First-principles data

4H-NbSe2, Zn_Nb (site 2 of 3), 1 in 12 / r2SCAN+D3(BJ) / length of lattice vector a 3.471 Å / c 25.32 Å / ⟨d⟩ from the doped site to its 6 NNs 2.679 Å / relative change in mean atomic volume 0.852 %
SiSn in I-4m2, Ge_Sn (next to 4 Sn), 10% Ge / r2SCAN meta-GGA / length of lattice vector a 4.208 Å / c 29.93 Å / ⟨d⟩ from the doped site to its 4 NNs 2.622 Å / relative change in mean atomic volume -2.094 %
IrAl2 in Cmcm / r2SCAN meta-GGA / length of lattice vector a 3.927 Å / lattice parameter b 12.95 Å / c 10.68 Å / ρ 9.034 g/cc / mean nearest-neighbor separation 2.500 Å / closest atom–atom distance 2.440 Å
Si2S3Se in Cm / HSE06+D3 / length of lattice vector a 11.65 Å / lattice parameter b 5.605 Å / c 5.656 Å
Al2GaN3 in P4/nmm, O_N (next to 5 Al and 1 Ga), 1 in 24 / r2SCAN meta-GGA / length of lattice vector a 2.894 Å / c 12.56 Å / ⟨d⟩ from the doped site to its 6 NNs 2.134 Å / relative change in mean atomic volume 1.507 %
CdSnO3 in Pnma, Bi substituting for Sn, 25% Bi / r2SCAN meta-GGA / length of lattice vector a 5.672 Å / lattice parameter b 8.031 Å / c 5.543 Å / ⟨d⟩ from the doped site to its 6 NNs 2.199 Å / relative change in mean atomic volume 4.173 %
Mg5ZnO6 in R32 / r2SCAN meta-GGA / length of lattice vector a 6.024 Å / c 12.65 Å
open-framework Si (Si24) in Cmcm, vanadium at a substitutional site (site 2 of 3), 1 in 36 / r2SCAN meta-GGA / length of lattice vector a 3.819 Å / lattice parameter b 10.73 Å / c 12.77 Å / ⟨d⟩ from the doped site to its 4 NNs 2.462 Å / relative change in mean atomic volume 0.545 %
4Hc-TaSe2 in P63mc, Ti_Ta (site 1 of 2), 1 in 16 / r2SCAN+D3(BJ) / length of lattice vector a 3.454 Å / c 25.66 Å / ⟨d⟩ from the doped site to its 6 NNs 2.577 Å
Ge2Sb2SeTe4 in Cm / r2SCAN meta-GGA / length of lattice vector a 13.39 Å / lattice parameter b 5.995 Å / c 9.460 Å
BaMg2Ag4 in I4/mmm, Sn substituting for Mg, 1 in 8 / r2SCAN meta-GGA / length of lattice vector a 7.342 Å / c 5.831 Å / ⟨d⟩ from the doped site to its 10 NNs 3.063 Å / relative change in mean atomic volume 0.228 %
Zn2Pd3Nb in P4/mmm / r2SCAN meta-GGA / length of lattice vector a 2.865 Å / c 10.70 Å
Cu5Ag2Ni in R3m, Li_Cu (site 2 of 5), 5% Li / r2SCAN meta-GGA (remark: doubtful: the k-mesh, or the interpolation on it, may be too coarse) / length of lattice vector a 2.661 Å / c 50.71 Å
Hf3Zr2CN4 in I4mm, Si substituting for C, 1 in 5 / r2SCAN meta-GGA / length of lattice vector a 3.256 Å / c 23.06 Å / ⟨d⟩ from the doped site to its 6 NNs 2.442 Å / relative change in mean atomic volume 2.037 %
HfPbSc2O6 in R3, Mn_Sc (site 2 of 2), 1 in 8 / r2SCAN meta-GGA / length of lattice vector a 5.525 Å / c 14.64 Å / ⟨d⟩ from the doped site to its 6 NNs 2.072 Å / relative change in mean atomic volume -0.937 %
GaMoTi in I4mm, Zn_Ga, 1 in 9 / r2SCAN meta-GGA / length of lattice vector a 3.297 Å / c 8.542 Å / ⟨d⟩ from the doped site to its 10 NNs 2.779 Å / relative change in mean atomic volume -0.137 %